Calculated properties

Within DFT (r2SCAN), L10 PdAu (space group P4/mmm, No. 123) is found to have a mixing energy relative to Pd and Au in the Fm-3m structure of -96.65 meV atom⁻¹.